Simulation summary

GeS (germanium monosulfide) [R3m] / GGA-PBE / density: 4.129 g/cm³ / mean distance to the nearest neighbour: 2.553 Å / lattice constant a: 3.810 Å / mean distance from the S site to its 3 nearest neighbours: 2.553 Å; vs experiment: GeS (amorphous): density = 3.31 g/cm³ (freshly precipitated powder)
AlAs₄B₃ [P-43m] / LDA / mean electron effective mass: 0.32 m_e
aluminum indium nitride (Al₅InN₆) [P31m], +3% equibiaxial strain in (0001) / PET-OMAD-S (machine-learned potential) (remark: without LO-TO splitting) / highest zone-center phonon frequency: 704 cm-1
Ga2AlP3 [Cm] / HSE06@PBE / calculated smallest direct gap: 2.342 eV
ordered WS₁.₂₅Se₀.₇₅ [Pm], +1% equibiaxial strain in (001) / HSE06@PBE / calculated band gap: 1.3 eV
HfTiO4 [P-4m2] / optB88-vdW / volume: 11 Å³/atom
BiSb₂ScSe₂Te₄, 2D slab / HSE / calculated smallest direct gap: 1.661 eV
Cd4SSe3 [Cm] / RPBE / calculated smallest direct gap: 0.825 eV
cinnabar-type mercuric oxide, uniaxial strain ε = +1.5% along [1-100] / GW (G₀W₀@PBE) / calculated smallest direct gap: 2.323 eV
ordered Zn₀.₇₅Cd₀.₂₅Te [P-43m] / AM05 / bulk modulus: 45 GPa
PdCoNi₂ intermetallic [F-43m] / BLYP / density of states within about 0.2 eV of the Fermi level: 1.375 states/eV per atom / mean Fermi velocity: 2.175 10⁵ m/s / spin polarisation near the Fermi level: -78.20 % / largest spin moment on one atom: 1.962 μB
CNNbV [R3m], -1.6% equibiaxial strain in (0001) / GGA-PBE / density of states within about 0.2 eV of the Fermi level: 0.432 states/eV per atom / mean Fermi velocity: 4.625 10⁵ m/s / energy relative to the unstrained cell: 9.571 meV/atom / mean in-plane stress, positive in tension: -9.610 GPa